{"compound": "zinc-blende SiGe", "space_group": "F-43m", "system": "interstitial Ni, an ordered alloy, charge 0", "method": "r²SCAN", "remark": "such values missed their lab check; one k-point can split like atoms by about 0.3 eV", "initial-state Ge 2p core-level shift (CLS) in binding energy vs. pristine bulk, mean over 3 atoms 2.4 Å from the defect centre [eV]": -0.01, "initial-state Ge 2p core-level shift (CLS) in binding energy vs. pristine bulk, mean over 3 atoms 3.4 Å from the defect centre [eV]": -0.02, "initial-state chemical shift of the germanium 2p binding energy for one atom 3.9 Å from the centre of the defect, referenced to the perfect lattice [eV]": 0.02, "initial-state Ge 2p core-level shift (CLS) in binding energy vs. pristine bulk, mean over 3 atoms 4.6 Å from the defect centre [eV]": 0.05}
{"compound": "diamond-cubic Ge", "space_group": "Fd-3m", "system": "fluorine at an interstitial site next to a substitutional arsenic impurity (F_i–As_Ge), experimental lattice constants, q = 0", "method": "r²SCAN", "remark": "such values missed their lab check; one k-point can split like atoms by about 0.3 eV", "initial-state Ge 2p core-level shift (CLS) in binding energy vs. pristine bulk, mean over 3 atoms 6.2 Å from the defect centre [eV]": -0.16}
{"compound": "quartz-type GeO2", "system": "germanium-site vacancy (V_Ge), q = -4", "method": "r²SCAN", "remark": "such values missed their lab check; an unsure alignment", "initial-state chemical shift of the germanium 2p binding energy for one atom 3.6 Å from the centre of the defect, referenced to the perfect lattice [eV]": -1.93, "initial-state O 1s core-level shift (CLS) in binding energy vs. pristine bulk, mean over 2 atoms 3.9 Å from the defect centre [eV]": -2.15, "initial-state Ge 2p BE shift vs. pristine bulk (one atom at 4.3 Å from the defect center, lower-valued of 2 distinct environments there) [eV]": -2.34, "initial-state ΔEB(Ge 2p) w.r.t. perfect crystal (one atom at r = 4.3 Å from defect center, higher-valued of 2 site types at this r) [eV]": -2.21, "initial-state O 1s BE shift vs. pristine bulk (one atom at 4.3 Å from the defect center, lower-valued of 2 distinct environments there) [eV]": -2.44, "initial-state ΔEB(O 1s) w.r.t. perfect crystal (one atom at r = 4.3 Å from defect center, higher-valued of 2 site types at this r) [eV]": -2.36}